Hf5NbFe4 [P4/mmm] by r2SCAN -> elastic stiffness constant C11 254 GPa, elastic stiffness constant C12 79.5 GPa, elastic stiffness constant C13 88.1 GPa, elastic stiffness constant C33 256 GPa, elastic stiffness constant C44 68.1 GPa, elastic stiffness constant C66 54.6 GPa
La3AuGa2 [P4/mmm] by r2SCAN -> CIELAB lightness L* 83, CIE 1976 a* coordinate -5, yellowness (b*) 5, colour coordinate C* (CIELAB) 7